First-principles data

r2SCAN+rVV10 gives Hg$_{5}$PtPd$_{2}$Te in P-4m2, #115 a volumetric mass density of 12.84 g/cm³, an energy above the lowest-energy combination of other phases of 74 meV atom⁻¹, an E$_{coh}$ of 2.52 eV/atom and a Fermi-level density of states of 0.28 per eV per atom.
r2SCAN+rVV10 predicts that ZrCuSbO$_{5}$ in P2$_{1}$/c, #14 has a volumetric mass density of 6.40 g/cm³ and an energy above the lowest-energy combination of other phases of 90 meV atom⁻¹.
r2SCAN+rVV10 predicts that YAl3Se6 in P21/m has a volumetric mass density of 4.09 g/cm³ and an E$_{coh}$ of 4.43 eV/atom.
r2SCAN+rVV10 predicts that TaGaCoS$_{5}$ in P3m1, #156 has a ΔE$_{f}$ of -0.7 eV/atom.
r2SCAN+U predicts that Rh$_{3}$FeCu$_{2}$O$_{7}$ in P6$_{3}$/mmc, #194 has an energy gain of the lowest magnetic state found (collinear or noncollinear) over the trial's own order of 19.9 meV per magnetic atom, a frozen-geometry noncollinear (NCL) energy gain of 24.5 meV per magnetic atom, a ∠(S$_{i}$, S$_{j}$) for the closest spins that are neither parallel nor antiparallel of 120 deg, an energy gain of noncollinear order over the lowest collinear state of 19.9 meV per magnetic atom, a noncoplanar energy gain ΔE vs. the lowest collinear or coplanar spin arrangement of 0.0 meV per magnetic atom and a magnetisation with non-collinear order allowed of 0.00 T.
r2SCAN meta-GGA predicts that HfMoRu in Pnma has a ΔE$_{f}$ of -0.1 eV/atom.
r2SCAN+rVV10 gives NiIrTaTe2 in Pnma a magnetic moment per atom of 0.0 μB/atom.
r2SCAN meta-GGA gives Ti$_{6}$NH in P-31c, #163 a bulk modulus B of 145 GPa.
r2SCAN+U gives Mo$_{2}$CrF$_{9}$ in Cmcm, #63 a magnetic moment per atom of 0.0 μB/atom.
r2SCAN meta-GGA gives Al$_{4}$GeC$_{2}$ in P6$_{3}$/mmc, #194 a magnetic moment per atom of 0.0 μB/atom.
r2SCAN+U gives Mn$_{9}$Li$_{2}$GeO$_{12}$ in P3m1, #156 a shear elastic modulus of 27 GPa and a Young's modulus of 74 GPa.
r2SCAN+U+rVV10 gives Fe$_{3}$BiO$_{6}$ in P2$_{1}$/c, #14 a calculated E$_{gap}$ of 1.9 eV.